Calculated properties

| Compound | System | Method | Remark | Length of the O-O bond [angstrom] | Highest local vibrational mode frequency of the defect (harmonic, frozen host) [cm⁻¹] | Average net Bader charge on that O [e] |
|---|---|---|---|---|---|---|
| single O2 molecule in an interstitial position in low-density (5.53 g/cm³) amorphous InGaZnO4 | q = 0, molecular O2 (S = 1), no metal–O bonds | DFT-r2SCAN | a learned potential made the glass | 1.212 | 1527 | -0.05 |